solid Eu(C4H14NSi2)3(thf)2 (C4H14NSi2 has SMILES C[SiH](C)[N-][SiH](C)C), molecular crystal, space group P21/c, 4 formula units per primitive cell; rev-vdW-DF2; density ρ: 1.327 g cm⁻³; lattice constant along the unique axis: 16.262 Å
(Y, P)-codoped t-HfO₂ (P42/nmc) with dopants on 6.25% and 6.25% of cation sites, respectively, zero stress, one Hf₂₈Y₂P₂O₆₄ special quasirandom structure (SQS); r2SCAN+rVV10 (remark: the tetragonal cell is distorted, and is tetragonal only on average); density ρ: 9.750 g cm⁻³; effective IR-active phonon frequency: 242 1/cm
Ta (Im3̄m), randomly distributed Ga_Ta substitutional defects, 12.0 for every 100 atomic sites of the perfect crystal; GGA-PBEsol; density ρ: 16.1 g cm⁻³; volumetric strain with respect to the ideal crystal with an equal number of sites (error bar of at least 0.5 percentage points): -1.6 %
Mo (Im3̄m), randomly distributed S_Mo substitutional defects, 6.0 for every 100 atomic sites of the perfect crystal; GGA-PBEsol; density ρ: 10.2 g cm⁻³; volumetric strain with respect to the ideal crystal with an equal number of sites (error bar of at least 0.5 percentage points): -1.2 %
Sc-V co-doped m-HfO₂ (P21/c), 6.25 cat% Sc and 6.25 cat% V, zero stress, one Hf₂₈Sc₂V₂O₆₄ special quasirandom structure (SQS); r2SCAN+rVV10; density ρ: 9.484 g cm⁻³; effective IR-active phonon frequency: 321 1/cm
solid Pb(C15H27Si)2 (C15H27Si has SMILES Cc1c(C)c([Si](C)(C)C(C)(C)C)[c-](C)c1C), molecular crystal in P21/c with Z = 2 in the primitive cell, ordered approximant of a disordered structure; rev-vdW-DF2; density ρ: 1.421 g cm⁻³; lattice constant along the unique axis: 9.211 Å
MoSi₂ (I4/mmm), randomly distributed Mo_Si substitutional defects, defect concentration 9% on the Si sublattice, 5.8 per 100 sites overall, FM starting configuration; GGA-PBEsol (remark: relaxed without spin); density ρ: 6.68 g cm⁻³; volumetric strain with respect to the ideal crystal with an equal number of sites (error bar of at least 0.5 percentage points): 2.3 %
Ir (Fm3̄m), randomly distributed Ga_Ir substitutional defects, 12.0 for every 100 atomic sites of the perfect crystal; GGA-PBEsol; density ρ: 20.9 g cm⁻³; volumetric strain with respect to the ideal crystal with an equal number of sites (error bar of at least 0.5 percentage points): 0.1 %
(La, V)-codoped t-HfO₂ (P42/nmc) with dopants on 3.12% and 3.12% of cation sites, respectively, zero stress, one Hf₃₀LaVO₆₄ special quasirandom structure (SQS); r2SCAN+rVV10 (remark: the tetragonal cell is distorted, and is tetragonal only on average); density ρ: 10.157 g cm⁻³; effective IR-active phonon frequency: 228 1/cm
CaSi (Cmcm), antisite disorder, long-range order parameter 0.75, where 1 is ordered and 0 random; GGA-PBEsol (remark: the lattice partly rebuilt itself on relaxing; a cell changed shape, which a film might not allow); density ρ: 2.35 g cm⁻³; volumetric strain with respect to the ideal crystal with an equal number of sites (error bar of at least 0.5 percentage points): 4.6 %
NiSi (Pnma), randomly distributed Rh_Ni substitutional defects, Ni-site fraction 24%, overall site fraction 12.0/100; GGA-PBEsol (remark: a cell changed shape, which a film might not allow); density ρ: 6.56 g cm⁻³; volumetric strain with respect to the ideal crystal with an equal number of sites (error bar of at least 0.5 percentage points): 4.2 %
polar orthorhombic HfO₂ (space group 29) with cation-site Tm at 6.25% and compensating O vacancies on 1.56% of the O sublattice, zero stress, one Hf₃₀Tm₂O₆₃ special quasirandom structure (SQS); r2SCAN+rVV10; density ρ: 10.404 g cm⁻³; effective IR-active phonon frequency: 306 1/cm